- Ga-Zn-O in the amorphous phase (Ga:Zn at. ratio 1:5), Zn atom (bonded to 4 O at 1.94 to 2.01 Å) (the lower in coupling of 2 such), melt-quench model no. 5, without defects: HSE06 on r²SCAN geometries (remark: such values missed their lab check; a learned potential made the glass) ⁶⁷Zn quadrupolar coupling constant C_Q 7.5 MHz